Computed values

Q: What does LDA give for AlNi in R3̄m?
A: The density of states within about 0.2 eV of the Fermi level is 0.376 states/eV per atom and the mean Fermi velocity is 6.557 10⁵ m/s.

Q: What does LDA give for the (001) rocksalt CNb surface in Fm3̄m (thickness t = 9.0 Å)?
A: The density of states within about 0.2 eV of the Fermi level is 0.413 states/eV per atom.

Task: estimate the PBEsol result for Mo₃N₄Ta in P3̄m1.
Answer: density of states within about 0.2 eV of the Fermi level 0.352 states/eV per atom, shear modulus (Hill average) 231.0 GPa, Young's modulus (Hill average) 574.6 GPa, elastic constant C11 638.8 GPa, elastic constant C12 222.1 GPa and elastic constant C13 216.0 GPa

Q: What does PBEsol give for a slab model of the (001) surface of Sn (~9 Å thick, outermost Sn replaced by Si)?
A: The density of states within about 0.2 eV of the Fermi level is 0.476 states/eV per atom.

Task: estimate the r2SCAN result for B27-BTi.
Answer: density of states within about 0.2 eV of the Fermi level 0.449 states/eV per atom

Task: estimate the LDA result for the (110) L10 NiPt surface in P4/mmm (thickness t = 9.6 Å).
Answer: density of states within about 0.2 eV of the Fermi level 1.700 states/eV per atom, spin polarisation near the Fermi level -55.29 % and largest spin moment on one atom 0.829 μB

Task: estimate the rev-vdW-DF2 result for the (100) surface of Ti2W3 in C2/m (6.4 Å film).
Answer: density of states within about 0.2 eV of the Fermi level 1.249 states/eV per atom

Task: estimate the PW91 result for the (001) fcc Pd surface (thickness t = 3.9 Å).
Answer: density of states within about 0.2 eV of the Fermi level 2.060 states/eV per atom

Task: estimate the PBE+D3(BJ) result for the (001) FeB-type LaSi surface (thickness t = 5.9 Å).
Answer: density of states within about 0.2 eV of the Fermi level 0.815 states/eV per atom

Task: estimate the PBE result for the (101̄0) AgLi surface in P6₃/mmc (thickness t = 5.1 Å).
Answer: density of states within about 0.2 eV of the Fermi level 0.333 states/eV per atom

Task: estimate the PBEsol result for the (010) surface of NbV in Cmmm (13.9 Å film).
Answer: density of states within about 0.2 eV of the Fermi level 1.425 states/eV per atom

Q: What does LDA give for β-ZrSi in Cmcm?
A: The density of states within about 0.2 eV of the Fermi level is 0.275 states/eV per atom.

Q: What does PBEsol give for the (101̄0) FeSb surface in P6₃/mmc (thickness t = 10.3 Å)?
A: The density of states within about 0.2 eV of the Fermi level is 1.192 states/eV per atom, the spin polarisation near the Fermi level is -53.39 % and the largest spin moment on one atom is 1.661 μB.

Q: What does PBE give for Al₂NiRu in P4/mmm?
A: The density of states within about 0.2 eV of the Fermi level is 0.346 states/eV per atom and the mean Fermi velocity is 5.341 10⁵ m/s.

Task: estimate the PBE result for the (112̄0) Mo₂N surface in R3̄m (thickness t = 4.4 Å).
Answer: density of states within about 0.2 eV of the Fermi level 0.806 states/eV per atom

Q: What does LDA give for a two-dimensional (2D) nanosheet of InSbTe₃ in R3m (3 monolayers) (remark: doubtful)?
A: The density of states within about 0.2 eV of the Fermi level is 0.150 states/eV per atom.

Q: What does LDA give for a two-dimensional (2D) nanosheet of Janus PtSSe in P3m1 (3 monolayers) (remark: doubtful)?
A: The density of states within about 0.2 eV of the Fermi level is 0.156 states/eV per atom.

Q: What does PBEsol give for CoRuSb₂Si₂ in R3m?
A: The density of states within about 0.2 eV of the Fermi level is 0.315 states/eV per atom.

Task: estimate the PBE result for a slab model of the (101̄0) surface of CrGeTe₂ (~11 Å thick, indexed on the ordered crystal's axes, outermost Te replaced by S).
Answer: density of states within about 0.2 eV of the Fermi level 0.353 states/eV per atom, spin polarisation near the Fermi level 99.19 % and largest spin moment on one atom 3.689 μB

Task: estimate the r2SCAN result for Hf3ZrN4 in Imm2.
Answer: density of states within about 0.2 eV of the Fermi level 0.239 states/eV per atom

Q: What does LDA give for the (0001) hexagonal close-packed Ni surface (thickness t = 10.2 Å)?
A: The density of states within about 0.2 eV of the Fermi level is 1.954 states/eV per atom, the spin polarisation near the Fermi level is -81.06 % and the largest spin moment on one atom is 0.608 μB.

Q: What does RPBE give for the (010) CoNiRu surface in Imm2 (thickness t = 8.8 Å)?
A: The density of states within about 0.2 eV of the Fermi level is 1.661 states/eV per atom.

Q: What does r2SCAN give for the (001) HfGa2-type Al₂Ti surface (thickness t = 12.1 Å)?
A: The density of states within about 0.2 eV of the Fermi level is 0.437 states/eV per atom.

Q: What does PBE give for AuCuSn₂ in P3̄m1?
A: The density of states within about 0.2 eV of the Fermi level is 0.340 states/eV per atom, the mean Fermi velocity is 11.04 10⁵ m/s, the shear modulus (Hill average) is 26.43 GPa, the Young's modulus (Hill average) is 71.07 GPa, the elastic constant C11 is 101.8 GPa and the elastic constant C12 is 67.78 GPa.

Task: estimate the PBE result for the (100) surface of TiNbO4 in I-4m2 (7.9 Å film) (remark: doubtful).
Answer: density of states within about 0.2 eV of the Fermi level 0.285 states/eV per atom

Q: What does LDA give for CsCl-type AlCo?
A: The density of states within about 0.2 eV of the Fermi level is 0.459 states/eV per atom and the mean Fermi velocity is 3.122 10⁵ m/s.

Q: What does PBEsol give for the (001) surface of B19 MoIr in Pmma (19.2 Å film)?
A: The density of states within about 0.2 eV of the Fermi level is 0.786 states/eV per atom.

Q: What does PBEsol give for CdI2-type PdTe₂?
A: The density of states within about 0.2 eV of the Fermi level is 0.463 states/eV per atom and the mean Fermi velocity is 7.116 10⁵ m/s.

Q: What does MS2 give for the (0001) C40 Ge₂Ta surface (thickness t = 11.2 Å)?
A: The density of states within about 0.2 eV of the Fermi level is 0.699 states/eV per atom.

Q: What does PBEsol give for the (010) BFeNi surface in Ima2 (thickness t = 5.0 Å)?
A: The density of states within about 0.2 eV of the Fermi level is 0.896 states/eV per atom, the spin polarisation near the Fermi level is -53.08 % and the largest spin moment on one atom is 2.608 μB.

Task: estimate the PBEsol result for the (010) Cu₂Ni surface in Immm (thickness t = 8.8 Å) (remark: doubtful).
Answer: density of states within about 0.2 eV of the Fermi level 0.767 states/eV per atom

Task: estimate the r2SCAN result for the (100) AlB₄Mg surface in Immm (thickness t = 6.1 Å).
Answer: density of states within about 0.2 eV of the Fermi level 0.265 states/eV per atom